DFT results

Within RPBE//rev-vdW-DF2, Al(CH3)2Cl adsorbed on Al-terminated θ-CuAl2(001) precovered with 2.2 Me-amd per nm² (1.83 nm² cell, Me-amd: N,N'-dimethylacetamidinate) (remark: the same calculation in rev-vdW-DF2 missed its lab check on clean surfaces; the layer rearranges into a lower form than its reference) is found to have an adsorption energy (negative values indicate binding) of 0.04 eV.
Within RPBE//rev-vdW-DF2, tmeda adsorbed on Co/Si-terminated CoSi2(110) (tmeda: tetramethylethylenediamine) (remark: the same calculation in rev-vdW-DF2 missed its lab check) is found to have an adsorption energy (negative values indicate binding) of 0.12 eV and a formation energy E_f with respect to gaseous CH₄, NH₃ and H₂ of 7.28 eV.
the Al(CH₃)₃ adsorbate on Mo(321) precovered with acetylacetonate (acac) at an areal density of 1.8 nm⁻² (1.67 nm² cell, acac: acetylacetonate) was studied in rev-vdW-DF2 (remark: this method missed its lab check on clean surfaces; an adsorbed state may be short-lived; it may split as it lands; the layer has a lower arrangement that the search missed), where its adsorption energy (negative values indicate binding) equals -2.11 eV.
NH₃_ad on the CoAl(110) facet terminated by both Al and Co and already bearing Al(CH₃) at a surface density of 6.6 nm⁻² (surface cell area 0.91 nm²) was studied in rev-vdW-DF2 (remark: this method missed its lab check on clean surfaces), where its adsorption energy (negative values indicate binding) equals -0.36 eV and its adsorption energy relative to that on the clean surface (positive = destabilized) equals 0.58 eV.